HSE06 predicts that a Frenkel pair of O in ThO2 (fluorite-type) (remark: not checked against measurements) has a defect formation energy (components far apart, each fully charged) of 4.96 eV.

RPA+ on HSE06's orbitals predicts that the neutral V_F defect in fluorite-type barium fluoride (neutral, unpaired electrons: 1) (remark: not checked against measurements) has a formation energy relative to ½ F₂(g) of 6.81 eV.

HSE06 predicts that a neutral O vacancy in ZnO (wurtzite, charge 0) (remark: this method missed its lab check) has a formation energy relative to ½ O₂(g) of 3.93 eV.

r²SCAN gives a Schottky vacancy pair in rock-salt lithium hydride a defect formation energy (components far apart, each fully charged) of 1.90 eV.

RPA+ on r2SCAN's orbitals gives the neutral V_Cl defect in rock-salt sodium chloride (neutral, unpaired electrons: 1) (remark: this method missed its lab check) a formation energy relative to ½ Cl₂(g) of 5.06 eV.

r²SCAN gives the neutral V_O defect in zircon-type hafnium silicate (neutral) (remark: this method missed its lab check) a formation energy relative to ½ O₂(g) of 6.18 eV.

RPA+ on HSE06's orbitals gives a Schottky vacancy pair in rock-salt rubidium fluoride a defect formation energy (components far apart, each fully charged) of 2.32 eV.

RPA+ on r2SCAN's orbitals gives a Schottky vacancy pair in rock-salt rubidium iodide a defect formation energy (components far apart, each fully charged) of 2.17 eV.

r²SCAN predicts that the neutral V_O defect in rhombohedral lanthanum aluminate (neutral) (remark: this method missed its lab check) has a formation energy relative to ½ O₂(g) of 6.72 eV.

r²SCAN predicts that the neutral V_O defect in rhombohedral yttrium oxyfluoride (neutral) (remark: this method missed its lab check) has a formation energy relative to ½ O₂(g) of 7.21 eV.

RPA+ on r2SCAN's orbitals predicts that a Schottky vacancy pair in rock-salt lithium iodide has a defect formation energy (components far apart, each fully charged) of 1.10 eV.

RPA+ on r2SCAN's orbitals gives a Schottky vacancy pair in CsCl-type cesium chloride (remark: not checked against measurements) a defect formation energy (components far apart, each fully charged) of 1.49 eV.

CCSD(T) embedded in RPA+ predicts that the neutral V_Br defect in rock-salt lithium bromide (neutral, unpaired electrons: 1) (remark: this method missed its lab check) has a formation energy relative to ½ Br₂(g) of 4.82 eV.

r²SCAN predicts that the neutral V_O defect (on the site with bonds of Hf 2.04, Hf 2.14, Zr 2.17 Å) in ordered ferroelectric HZO (neutral) (remark: this method missed its lab check) has a formation energy relative to ½ O₂(g) of 6.71 eV.

CCSD(T) embedded in RPA+ gives a neutral Cl vacancy in LiCl (rock-salt, charge 0, unpaired electrons: 1) (remark: this method missed its lab check) a formation energy relative to ½ Cl₂(g) of 5.26 eV.

r²SCAN gives a Frenkel pair (V_Cl + Cl_i) in fluorite-type strontium chloride a defect formation energy (components far apart, each fully charged) of 2.02 eV.

HSE06 gives the neutral V_F defect in rock-salt potassium fluoride (neutral, unpaired electrons: 1) (remark: not checked against measurements) a formation energy relative to ½ F₂(g) of 6.49 eV.

HSE06 predicts that a Schottky pair in NaH (rock-salt) has a defect formation energy (components far apart, each fully charged) of 1.85 eV.

RPA+ on r2SCAN's orbitals gives the neutral V_O defect in rock-salt calcium oxide (neutral) (remark: this method missed its lab check) a formation energy relative to ½ O₂(g) of 7.22 eV.

HSE06 gives the neutral V_O defect in rock-salt magnesium oxide (neutral) (remark: this method missed its lab check) a formation energy relative to ½ O₂(g) of 6.98 eV.

RPA+ on HSE06's orbitals predicts that a Schottky vacancy pair in rock-salt potassium iodide has a defect formation energy (components far apart, each fully charged) of 2.15 eV.

HSE06 predicts that the neutral V_O defect (on the site with bonds of Ga 1.87, Zn 1.98, Zn 1.98, Ga 2.15 Å) in ordered crystalline IGZO (neutral) (remark: this method missed its lab check) has a formation energy relative to ½ O₂(g) of 4.11 eV.

RPA+ on r2SCAN's orbitals gives a neutral O vacancy (on the site with bonds of Hf 2.03, Hf 2.14, Hf 2.14 Å) in HfO2 (polar orthorhombic, charge 0) (remark: this method missed its lab check) a formation energy relative to ½ O₂(g) of 6.88 eV.

CCSD(T) embedded in RPA+ predicts that the neutral V_O defect in bixbyite scandium oxide (neutral) (remark: this method missed its lab check) has a formation energy relative to ½ O₂(g) of 7.35 eV.